NbIr (space group P21/m)
functional: PBEsol+DMFT
max. long-lived d moment (PM state): 0.058 μB
largest equal-time local magnetic moment of any d shell: 1.714 μB
effective mass enhancement: 1.067